Calculated properties

Formula  Space group  System  measured  Method  Result
Ga<sub>4</sub>TeSe<sub>3</sub>  Cm  +0.8% uniaxial strain along [010]  -  PBEsol0  computed direct band gap 2.028 eV
W<sub>7</sub>Co<sub>6</sub>  R-3m  +2.4% biaxial strain in the (10-10) plane  -  SOGGA  computed band-gap energy 0.00 eV
B2 CoFe  Pm-3m  -  saturation moment per atom 2.35 μB (CsCl type (B2), atomically ordered)  HSE  magnetization M 2.47 μB/atom
Sn<sub>3</sub>S<sub>4</sub>Te<sub>2</sub>  P3m1  -  -  SCAN+rVV10  D(E) averaged from about 0.2 eV below to about 0.2 eV above E<sub>F</sub> 0.264 states/eV per atom
Ru<sub>2</sub>CoNiSi<sub>4</sub>  Cmmm  -  -  GGA-PBEsol  formation energy from the elements -0.50 eV/atom
Ga2B2P3Sb  R3m  +1.5% biaxial strain in the (0001) plane  -  r²SCAN  computed band-gap energy 0.60 eV
Mn<sub>2</sub>Au<sub>4</sub>Ag<sub>3</sub>  C2/m  -  -  HISS  magnetization M 1.04 μB/atom
As<sub>3</sub>InS<sub>6</sub>  Cmc2<sub>1</sub>  -  -  r²SCAN  density ρ 3.426 g/cm^3; ⟨d<sub>NN</sub>⟩ 2.289 Å; a-axis lattice constant 10.74 Å; unit-cell parameter b 13.85 Å; c-axis length 6.931 Å; mean As-site bond distance (CN = 7) 2.949 Å